DFT results

One Kr atom in amorphous SiOCN network in which 11% of the atoms are hydrogen (simulation cell Si40O40N18C10H14) (diffusion bottleneck of a single cell, in an Si7N2O5 ring, centered 1.83 Å from the closest atom of the guest-free glass, closest contact d(Kr–O) = 2.57 Å) was studied in r2SCAN+rVV10 (remark: not checked against measurements; the glass is a bond-switching model), where its permeation energy barrier ΔE_perm (top of the easiest pathway through the glass, with the free gas as zero) equals 3.44 eV, its diffusion energy barrier ΔE_diff (top of the easiest pathway through the glass, with the lowest-energy site as zero) equals 3.79 eV and its permeation-barrier zero-point correction ΔE_ZPE equals 0.02 eV.

Within r2SCAN+rVV10, Hf0.5Zr0.5O2, o-phase, Pbca, antipolar (in-plane lattice fixed to the polar phase's (001) plane at 0% biaxial strain, most stable orientation of this phase, one Hf16Zr16O64 special quasirandom structure) is found to have a crystal volume per cation-sublattice site of 33.19 Å^3 and a half the trace of the in-plane stress tensor (tensile positive) of -0.6 GPa.

An In atom (bonded to 5 O; to 6 O without the defect; 2.99 Å from the defect) at an O vacancy (charge +2; the missing O was bonded to 1 In, 1 Ga and 2 Zn; nearest metals Zn at 1.8 Å, Zn at 1.8 Å, Ga at 2.7 Å, In at 3.0 Å and Zn at 3.0 Å) in amorphous phase of InGaZnO4 (3 K/ps quench) was studied in LAK on r2SCAN geometries (remark: such values missed their lab check, which had only other elements; a learned potential made the glass; includes a lasting rearrangement of the glass), where its ¹¹⁵In quadrupole coupling C_Q (eQV_zz/h) equals -278 MHz.

Within HSE06+rVV10 on r2SCAN+rVV10 geometries, Mo single atom on free-standing 1L h-BN with a four-atom vacancy cluster (one N plus three neighbours) terminated by 6 H, one per rim atom (remark: the same calculation in r2SCAN+rVV10 missed its lab check; a lower state that displaces an atom of the sheet isn't counted) is found to have a binding energy at the most stable site, relative to the free atom (positive = bound) of 0.29 eV and a most favorable site energy, adatom on the perfect sheet as reference of -0.05 eV.

A Si dangling bond (backed by three Si, a centre of the Pb family) with added S near the interface of Si(001)/Si4O5N2 system (distance from interface 1 into the Si: 0.9 Å) was studied in DFT-HSE06 (remark: one site in one model; the site was built around H, so may be tight; a lower structure may be missing; the passivant also bonds to other atoms; includes a wider rearrangement of the stack; not checked against measurements), where its passivation reaction energy (negative if exothermic) exchanging atoms with orthorhombic S8 (Fermi level at mid-gap of Si) equals -0.65 eV and its passivation reaction energy (negative if exothermic) from H2S, releasing H2 (Fermi level at mid-gap of Si) equals -0.22 eV.

Within RPBE//rev-vdW-DF2, the CHNH2* fragmentation step giving NH2* + CH* on an Al3Sc(111) slab with an Al/Sc mixed termination is found to have an activation energy from the adsorbed reactant of 1.09 eV.

Within LAK + Landauer transport, the hcp Ru(0001) / 7 atomic planes of N-terminated rock-salt TaN(111) / hcp Ru(0001) junction (listed from the bottom up, matched at 4:3:4 surface cells, strained by up to 0.3%, each crystal's close-packed rows turned from the last one's by 30° then 30°) (remark: the same calculation in r2SCAN missed its lab check on sharp joins of pure metals; an idealized interface) is found to have a specific resistance of 3.68 fΩ m², a mean reflection coefficient for electrons of 86.0 % and a conductance per area from the Landauer formula of 0.2337 ×10¹⁵ S/m².

Au substitutional at the Mo site of freestanding single-layer 2H-MoTe2 was studied in rev-vdW-DF2 (remark: not checked against measurements), where its formation energy of the neutral defect referenced to fcc Au and bcc Mo equals 3.34 eV.

the gas-phase reaction SiCl4 + N2H4 → SiCl3NHNH2 + HCl was studied in r2SCAN-D4//ωB97X-D3(BJ) (remark: the same calculation in ωB97M-V missed its lab check on activation energies), where its H(TS) − H(separated reactants) at 298 K on the singlet (S = 0) surface equals 45.2 kJ/mol.

the gas-phase dissociation AlMeBr2⁺ → AlMeBr + Br⁺ was studied in ωB97M-V//ωB97X-D3(BJ) (remark: not checked against measurements), where its 0 K dissociation energy equals 6.08 eV.

AgAuCd2 (Fm-3m, No. 225) (relaxed using the r2SCAN functional) was studied in HSE06 + Boltzmann transport with a constant mean free path (remark: the same calculation in r2SCAN missed its lab check; the lattice has imaginary phonons at 295 K in one or more functionals), where its ordinary Hall coefficient for ωcτ ≪ 1 at 295 K (RH < 0 for electrons) equals 0.588 ×10⁻¹⁰ m³/C.

An F atom (bonded to W) of intact adsorbed WF6 on bare RuAl (110) substrate (adsorbate coverage of 1.00 per nm²) was studied in PBEsol ΔSCF on r2SCAN+rVV10 geometries (remark: not checked against measurements; partly dissociated, with a bond stretched by over 18%; at best metastable, as a reacted form is lower), where its F 1s XPS chemical shift referenced to F bonded to W in the free WF6 molecule after addition of the adsorbate-free surface's work function equals -4.82 eV.